{"formula": "[Sr(HSO4)(H2O)7]⁺ in aqueous solution", "case": "square antiprismatic, singlet, ligand bound by 1 sulfuryl O, protonated at sulfuryl O; ligand, in any protonation state: sulfate", "xc": "ωB97M-V/SMD//B3LYP-D4 with no outer waters", "Wiberg bond order from Sr to the ligand's sulfuryl O": 0.06, "lowest Sr–H2O bond order (Wiberg)": 0.04, "largest Sr–water Wiberg bond order": 0.05}